First-principles data

1. TiMo₃S₂Se₆ [P3m1], (0001)-plane biaxial strain: -4.5%, cell clamped out of plane: DFT (LDA) DOS within ~0.4 eV of EF 0.217 states/eV per atom
2. NbVRh₂Pt₂Zn₂ [C222]: AM05 DOS within ~0.4 eV of EF 0.677 states/eV per atom, spin polarization P close to the Fermi level 22.30 %, maximum local spin moment 0.491 μ_B